Relaxed structures from a DFT study of Cu on Ga's site at the P core of the Lomer edge dislocation in GaP (F-43m)

They can include metastable forms and reference structures, such as a clean host or a free molecule. Learned potentials proposed many of the starting structures, and made any amorphous part.

The defect in the dipole's cell (CuGa279P280, charge +2, net moment 0.2 μB), relaxed in r2SCAN with forces of up to 0.10 eV/Å left:
560
Lattice="19.1433 -19.3605 -1.9294 19.1434 19.3605 1.9258 0 0 15.4207" pbc="T T T"
Ga 19.176 -17.3 -0.004
P 17.373 -15.866 -0.006
P 21.192 -15.919 -0.005
Ga 19.671 -11.771 -0.006
Ga 23.505 -11.804 -0.005
Ga 15.927 -11.671 -0.006
Ga 12.137 -11.581 0.03
P 25.499 -10.452 -0.004
P 21.604 -10.386 -0.006
P 10.208 -10.298 0.011
P 14.066 -10.295 0.008
P 17.833 -10.331 -0.008
Ga 8.284 -6.436 0.005
Ga 12.12 -6.433 0.001
Ga 15.875 -6.316 -0.005
Ga 19.604 -6.223 -0.005
Ga 23.462 -6.202 -0.003
Ga 27.386 -6.117 -0.002
Ga 31.321 -6.117 -0.002
P 10.203 -5.181 -0.001
P 6.459 -5.031 0.005
P 13.95 -5.029 -0.006
P 17.66 -4.845 -0.003
P 21.475 -4.823 -0.003
P 25.362 -4.76 0
P 33.344 -4.76 0.001
P 29.353 -4.645 -0.001
Ga 8.978 -1.209 -0.001
Ga 11.418 -1.213 -0.006
Ga 5.323 -0.789 0
Ga 15.09 -0.793 -0.004
Ga 1.471 -0.713 -0.001
Ga 18.947 -0.716 -0.002
Ga 22.837 -0.668 -0.003
Ga 35.87 -0.665 -0.004
Ga 26.8 -0.548 0.004
Ga 31.909 -0.546 0.004
P 18.791 -18.644 1.924
Ga 21.417 -14.552 1.923
Ga 17.615 -14.512 1.923
P 23.422 -13.202 1.923
P 19.566 -13.138 1.922
P 15.888 -12.985 1.923
Ga 10.206 -8.998 1.926
Ga 14.068 -8.991 1.923
Ga 17.835 -8.997 1.921
Ga 21.611 -8.997 1.923
Ga 25.493 -9.02 1.924
Ga 29.353 -9.027 1.925
P 8.274 -7.725 1.929
P 12.14 -7.724 1.924
P 15.944 -7.635 1.92
P 19.698 -7.589 1.923
P 23.538 -7.607 1.924
P 27.422 -7.556 1.925
Ga 10.191 -3.909 1.927
Ga 6.558 -3.724 1.933
Ga 13.843 -3.718 1.919
Ga 17.47 -3.488 1.923
Ga 21.294 -3.45 1.925
Ga 25.237 -3.357 1.927
Ga 33.471 -3.357 1.927
Ga 29.355 -3.208 1.926
P 11.945 -2.451 1.925
P 8.45 -2.443 1.927
P 4.915 -2.126 1.928
P 15.498 -2.129 1.925
P 19.285 -2.065 1.926
P 23.148 -2.026 1.926
P 35.557 -2.025 1.925
P 27.161 -1.905 1.93
P 31.546 -1.904 1.929
Ga 7.869 1.833 1.927
Ga 12.538 1.825 1.927
Ga 3.894 2.015 1.926
Ga 16.519 2.009 1.927
Ga 20.384 2.056 1.926
Ga 24.179 2.119 1.923
Ga 34.528 2.123 1.92
Ga 27.728 2.667 1.934
Ga 30.978 2.668 1.935
P 10.208 2.985 1.927
P 6 3.327 1.925
P 14.412 3.319 1.929
P 18.367 3.436 1.929
P 22.189 3.49 1.927
P 25.741 3.788 1.926
P 32.964 3.79 1.923
Ga 8.274 7.421 1.926
Ga 12.143 7.421 1.927
Ga 16.053 7.552 1.928
Ga 19.887 7.584 1.929
Ga 23.632 7.686 1.926
P 10.209 8.887 1.927
P 14.062 8.906 1.928
P 17.955 8.97 1.929
P 21.726 9.025 1.928
P 25.492 9.064 1.94
Ga 23.677 13.04 1.934
Ga 19.955 13.137 1.929
Ga 16.101 13.158 1.929
P 18.086 14.537 1.928
P 21.898 14.516 1.929
P 29.352 4.247 1.959
Ga 27.421 7.779 1.958
Ga 19.671 -11.771 3.85
Ga 12.137 -11.581 3.821
P 10.208 -10.298 3.841
P 14.066 -10.295 3.838
Ga 12.12 -6.433 3.847
Ga 15.875 -6.316 3.844
P 13.95 -5.029 3.847
P 17.66 -4.845 3.85
Ga 19.176 -17.301 3.853
P 17.373 -15.866 3.852
P 21.193 -15.919 3.851
Ga 23.505 -11.804 3.851
Ga 15.927 -11.671 3.852
P 25.499 -10.453 3.852
P 21.604 -10.386 3.85
P 17.832 -10.331 3.85
Ga 8.284 -6.436 3.852
Ga 19.604 -6.223 3.85
Ga 23.462 -6.202 3.851
Ga 27.386 -6.117 3.852
Ga 31.321 -6.117 3.853
P 10.203 -5.181 3.854
P 6.459 -5.03 3.859
P 21.475 -4.823 3.851
P 25.362 -4.76 3.852
P 33.344 -4.76 3.853
P 29.353 -4.644 3.852
Ga 8.977 -1.21 3.858
Ga 11.418 -1.213 3.853
Ga 5.322 -0.789 3.857
Ga 15.089 -0.793 3.852
Ga 1.47 -0.712 3.855
Ga 18.947 -0.715 3.853
Ga 22.839 -0.664 3.853
Ga 35.868 -0.661 3.852
Ga 26.805 -0.535 3.853
Ga 31.903 -0.533 3.852
P 7.43 0.51 3.855
P 12.981 0.499 3.856
P 3.522 0.669 3.854
P 16.893 0.664 3.856
P 20.769 0.714 3.855
P 24.659 0.796 3.854
P 34.047 0.798 3.851
P 28.233 1.354 3.852
P 30.473 1.354 3.853
Ga 10.208 4.458 3.855
Ga 6.164 4.715 3.853
Ga 14.248 4.709 3.856
Ga 18.142 4.802 3.857
Ga 21.946 4.842 3.856
Ga 25.602 5.104 3.853
Ga 33.105 5.107 3.851
Cu 29.352 5.378 3.852
P 8.254 5.972 3.854
P 12.163 5.971 3.855
P 16.137 6.152 3.857
P 19.995 6.217 3.857
P 23.674 6.373 3.856
P 27.438 6.452 3.853
P 31.266 6.452 3.851
Ga 14.069 10.34 3.855
Ga 17.949 10.36 3.857
Ga 21.722 10.359 3.858
Ga 25.487 10.366 3.855
P 23.613 11.723 3.858
P 12.141 11.804 3.855
P 16.023 11.752 3.856
P 19.862 11.769 3.857
Ga 18.267 15.912 3.855
Ga 22.087 15.874 3.856
P 20.274 17.298 3.853
P 29.354 4.247 5.746
Ga 27.422 7.779 5.748
P 18.792 -18.647 5.78
Ga 21.407 -14.551 5.778
Ga 17.594 -14.507 5.778
P 23.416 -13.202 5.778
P 19.552 -13.137 5.778
P 15.848 -12.99 5.781
Ga 10.207 -8.998 5.764
Ga 14.067 -8.993 5.766
Ga 17.837 -8.996 5.776
Ga 21.611 -8.996 5.778
Ga 25.493 -9.019 5.779
Ga 29.353 -9.027 5.78
P 8.274 -7.726 5.776
P 12.14 -7.724 5.772
P 15.943 -7.636 5.767
P 19.699 -7.588 5.778
P 23.538 -7.607 5.778
P 27.422 -7.556 5.779
Ga 10.192 -3.909 5.78
Ga 6.558 -3.724 5.787
Ga 13.842 -3.72 5.772
Ga 17.47 -3.488 5.777
Ga 21.295 -3.45 5.779
Ga 25.237 -3.357 5.777
Ga 33.471 -3.357 5.778
Ga 29.355 -3.208 5.779
P 11.947 -2.451 5.784
P 8.45 -2.444 5.786
P 4.914 -2.127 5.784
P 15.498 -2.13 5.78
P 19.285 -2.065 5.78
P 23.148 -2.026 5.779
P 35.556 -2.025 5.778
P 27.161 -1.904 5.775
P 31.546 -1.904 5.775
Ga 7.868 1.833 5.784
Ga 12.538 1.825 5.783
Ga 3.894 2.015 5.783
Ga 16.519 2.009 5.784
Ga 20.384 2.055 5.784
Ga 24.179 2.119 5.784
Ga 34.528 2.123 5.781
Ga 27.728 2.668 5.769
Ga 30.979 2.667 5.771
P 10.207 2.985 5.783
P 6 3.328 5.781
P 14.413 3.319 5.785
P 18.367 3.436 5.785
P 22.189 3.49 5.785
P 25.742 3.789 5.781
P 32.964 3.789 5.778
Ga 8.274 7.421 5.782
Ga 12.143 7.42 5.783
Ga 16.053 7.552 5.784
Ga 19.888 7.584 5.785
Ga 23.633 7.686 5.785
P 10.209 8.887 5.782
P 14.062 8.906 5.783
P 17.956 8.969 5.785
P 21.727 9.025 5.787
P 25.492 9.065 5.771
Ga 23.677 13.04 5.783
Ga 19.955 13.137 5.784
Ga 16.101 13.158 5.783
P 18.086 14.537 5.782
P 21.898 14.516 5.782
Ga 19.175 -17.3 7.707
P 17.371 -15.866 7.706
P 21.19 -15.919 7.706
Ga 19.669 -11.77 7.705
Ga 23.504 -11.804 7.706
Ga 15.922 -11.67 7.707
Ga 12.154 -11.506 7.71
P 25.498 -10.453 7.707
P 21.603 -10.386 7.705
P 10.209 -10.259 7.709
P 14.086 -10.261 7.706
P 17.83 -10.332 7.705
Ga 8.285 -6.437 7.705
Ga 12.12 -6.435 7.7
Ga 15.875 -6.318 7.695
Ga 19.605 -6.222 7.705
Ga 23.462 -6.202 7.705
Ga 27.386 -6.117 7.706
Ga 31.321 -6.117 7.707
P 10.204 -5.184 7.708
P 6.458 -5.033 7.712
P 13.951 -5.031 7.7
P 17.66 -4.846 7.703
P 21.475 -4.823 7.706
P 25.363 -4.759 7.704
P 33.343 -4.76 7.705
P 29.353 -4.645 7.705
Ga 8.98 -1.207 7.715
Ga 11.416 -1.21 7.71
Ga 5.322 -0.791 7.713
Ga 15.088 -0.795 7.708
Ga 1.47 -0.714 7.711
Ga 18.945 -0.718 7.709
Ga 22.836 -0.668 7.708
Ga 35.87 -0.665 7.707
Ga 26.8 -0.548 7.701
Ga 31.909 -0.547 7.701
P 7.429 0.509 7.71
P 12.982 0.5 7.712
P 3.522 0.667 7.71
P 16.893 0.662 7.712
P 20.768 0.711 7.711
P 24.658 0.79 7.71
P 34.048 0.792 7.707
P 28.231 1.338 7.685
P 30.475 1.337 7.686
Ga 10.208 4.458 7.71
Ga 6.161 4.716 7.708
Ga 14.251 4.71 7.712
Ga 18.151 4.804 7.712
Ga 21.967 4.849 7.711
Ga 25.654 5.098 7.711
Ga 33.052 5.1 7.708
Ga 29.353 5.351 7.725
P 8.252 5.972 7.709
P 12.164 5.971 7.711
P 16.143 6.152 7.712
P 20.008 6.217 7.713
P 23.713 6.367 7.714
P 27.42 6.571 7.719
P 31.285 6.572 7.717
Ga 14.069 10.34 7.71
Ga 17.948 10.361 7.712
Ga 21.721 10.36 7.713
Ga 25.489 10.365 7.699
P 23.613 11.722 7.705
P 12.141 11.804 7.709
P 16.023 11.752 7.71
P 19.861 11.77 7.712
Ga 18.267 15.912 7.709
Ga 22.087 15.874 7.71
P 20.273 17.298 7.708
P 18.792 -18.646 9.634
Ga 21.405 -14.551 9.633
Ga 17.592 -14.507 9.633
P 23.414 -13.202 9.633
P 19.551 -13.137 9.632
P 15.843 -12.992 9.634
Ga 10.207 -8.973 9.636
Ga 14.079 -8.971 9.633
Ga 17.838 -8.995 9.631
Ga 21.612 -8.996 9.633
Ga 25.493 -9.019 9.634
Ga 29.353 -9.026 9.635
P 8.269 -7.715 9.639
P 12.146 -7.713 9.635
P 15.953 -7.623 9.631
P 19.7 -7.588 9.633
P 23.539 -7.606 9.634
P 27.422 -7.555 9.635
Ga 10.193 -3.911 9.637
Ga 6.561 -3.729 9.643
Ga 13.84 -3.725 9.629
Ga 17.466 -3.493 9.633
Ga 21.293 -3.452 9.634
Ga 25.235 -3.362 9.631
Ga 33.473 -3.361 9.632
Ga 29.355 -3.212 9.634
P 11.949 -2.453 9.636
P 8.45 -2.448 9.639
P 4.916 -2.131 9.639
P 15.496 -2.134 9.636
P 19.283 -2.069 9.636
P 23.147 -2.029 9.635
P 35.557 -2.027 9.635
P 27.16 -1.911 9.629
P 31.547 -1.911 9.629
Ga 7.867 1.834 9.637
Ga 12.54 1.826 9.638
Ga 3.892 2.015 9.637
Ga 16.52 2.01 9.639
Ga 20.385 2.056 9.638
Ga 24.176 2.12 9.637
Ga 34.53 2.123 9.634
Ga 27.702 2.582 9.633
Ga 31.003 2.582 9.634
P 10.207 2.985 9.638
P 5.998 3.328 9.636
P 14.414 3.32 9.64
P 18.368 3.436 9.64
P 22.19 3.491 9.639
P 25.756 3.776 9.637
P 32.949 3.777 9.634
Ga 8.274 7.421 9.637
Ga 12.143 7.421 9.638
Ga 16.054 7.552 9.639
Ga 19.89 7.585 9.64
Ga 23.637 7.687 9.64
Ga 27.407 7.853 9.638
P 10.209 8.887 9.637
P 14.062 8.906 9.638
P 17.956 8.969 9.64
P 21.729 9.024 9.641
P 25.474 9.097 9.638
Ga 23.678 13.038 9.635
Ga 19.954 13.138 9.639
Ga 16.1 13.158 9.637
P 18.085 14.538 9.637
P 21.898 14.515 9.635
P 29.352 4.126 9.653
Ga 19.175 -17.3 11.561
P 17.371 -15.866 11.561
P 21.19 -15.919 11.56
Ga 19.669 -11.77 11.56
Ga 23.504 -11.804 11.561
Ga 15.922 -11.67 11.56
Ga 12.154 -11.506 11.561
P 25.498 -10.452 11.562
P 21.603 -10.386 11.56
P 10.209 -10.258 11.565
P 14.086 -10.261 11.561
P 17.83 -10.332 11.558
Ga 8.285 -6.438 11.573
Ga 12.12 -6.435 11.569
Ga 15.875 -6.318 11.563
Ga 19.605 -6.222 11.561
Ga 23.463 -6.201 11.561
Ga 27.386 -6.117 11.562
Ga 31.321 -6.117 11.563
P 10.204 -5.184 11.567
P 6.458 -5.034 11.573
P 13.951 -5.032 11.562
P 17.66 -4.846 11.565
P 21.475 -4.823 11.562
P 25.363 -4.758 11.562
P 33.343 -4.758 11.564
P 29.353 -4.645 11.563
Ga 8.981 -1.205 11.565
Ga 11.415 -1.209 11.56
Ga 5.323 -0.791 11.566
Ga 15.089 -0.795 11.562
Ga 1.47 -0.715 11.565
Ga 18.946 -0.718 11.563
Ga 22.836 -0.668 11.563
Ga 35.87 -0.666 11.562
Ga 26.791 -0.57 11.563
Ga 31.917 -0.569 11.563
P 7.428 0.51 11.564
P 12.984 0.499 11.566
P 3.522 0.667 11.563
P 16.893 0.662 11.566
P 20.769 0.711 11.565
P 24.659 0.789 11.564
P 34.047 0.791 11.561
P 28.231 1.302 11.562
P 30.474 1.302 11.563
Ga 10.208 4.458 11.565
Ga 6.16 4.716 11.563
Ga 14.252 4.71 11.567
Ga 18.152 4.805 11.567
Ga 21.969 4.849 11.566
Ga 25.657 5.092 11.564
Ga 33.048 5.094 11.561
Ga 29.353 5.38 11.563
P 8.252 5.972 11.564
P 12.165 5.971 11.566
P 16.143 6.152 11.567
P 20.009 6.218 11.568
P 23.717 6.365 11.566
P 27.414 6.577 11.564
P 31.29 6.578 11.561
Ga 14.068 10.341 11.565
Ga 17.947 10.362 11.567
Ga 21.719 10.361 11.568
Ga 25.477 10.386 11.566
P 23.604 11.734 11.568
P 12.14 11.805 11.565
P 16.022 11.753 11.566
P 19.859 11.77 11.567
Ga 18.268 15.911 11.565
Ga 22.09 15.869 11.566
P 20.276 17.294 11.564
P 18.792 -18.646 13.489
Ga 21.407 -14.551 13.488
Ga 17.594 -14.507 13.488
P 23.416 -13.202 13.488
P 19.553 -13.137 13.487
P 15.848 -12.99 13.486
Ga 10.207 -8.998 13.509
Ga 14.067 -8.993 13.5
Ga 17.837 -8.996 13.486
Ga 21.612 -8.996 13.488
Ga 25.493 -9.019 13.489
Ga 29.353 -9.026 13.49
P 8.274 -7.726 13.501
P 12.14 -7.724 13.498
P 15.943 -7.636 13.494
P 19.699 -7.588 13.488
P 23.539 -7.605 13.489
P 27.422 -7.555 13.49
Ga 10.192 -3.908 13.494
Ga 6.56 -3.724 13.5
Ga 13.842 -3.719 13.486
Ga 17.47 -3.489 13.49
Ga 21.294 -3.451 13.49
Ga 25.235 -3.362 13.493
Ga 33.473 -3.361 13.494
Ga 29.355 -3.213 13.492
P 11.947 -2.451 13.487
P 8.45 -2.444 13.491
P 4.915 -2.127 13.494
P 15.498 -2.131 13.491
P 19.285 -2.066 13.492
P 23.148 -2.029 13.491
P 35.557 -2.027 13.49
P 27.16 -1.911 13.496
P 31.547 -1.91 13.497
Ga 7.868 1.833 13.491
Ga 12.539 1.825 13.492
Ga 3.893 2.015 13.491
Ga 16.52 2.01 13.493
Ga 20.385 2.057 13.492
Ga 24.176 2.12 13.491
Ga 34.53 2.123 13.488
Ga 27.702 2.582 13.491
Ga 31.003 2.582 13.492
P 10.207 2.985 13.492
P 5.999 3.328 13.49
P 14.413 3.319 13.495
P 18.368 3.436 13.494
P 22.19 3.491 13.493
P 25.756 3.776 13.491
P 32.949 3.777 13.488
P 29.352 4.126 13.472
Ga 8.273 7.422 13.492
Ga 12.143 7.421 13.493
Ga 16.054 7.553 13.494
Ga 19.889 7.586 13.495
Ga 23.637 7.687 13.492
Ga 27.407 7.853 13.489
P 10.209 8.887 13.492
P 14.062 8.906 13.493
P 17.956 8.97 13.495
P 21.729 9.024 13.495
P 25.474 9.097 13.493
Ga 23.678 13.038 13.502
Ga 19.954 13.137 13.494
Ga 16.1 13.159 13.493
P 18.086 14.537 13.493
P 21.899 14.514 13.497
P 7.43 0.511 15.419
P 12.982 0.498 15.421
P 3.522 0.669 15.419
P 16.894 0.663 15.421
P 20.769 0.712 15.419
P 24.658 0.79 15.418
P 34.048 0.792 15.415
P 28.231 1.337 15.439
P 30.475 1.338 15.441
Ga 10.208 4.458 15.419
Ga 6.161 4.715 15.418
Ga 14.251 4.71 15.422
Ga 18.15 4.804 15.422
Ga 21.967 4.849 15.421
Ga 25.653 5.098 15.417
Ga 33.052 5.101 15.414
Ga 29.353 5.351 15.4
P 8.252 5.972 15.419
P 12.164 5.971 15.421
P 16.142 6.152 15.422
P 20.007 6.218 15.422
P 23.712 6.368 15.418
P 27.42 6.571 15.408
P 31.285 6.572 15.405
Ga 14.068 10.341 15.421
Ga 17.948 10.362 15.422
Ga 21.72 10.36 15.423
Ga 25.489 10.365 15.433
P 23.614 11.721 15.431
P 12.141 11.805 15.42
P 16.022 11.753 15.421
P 19.861 11.77 15.422
Ga 18.268 15.911 15.421
Ga 22.088 15.873 15.422
P 20.274 17.297 15.419
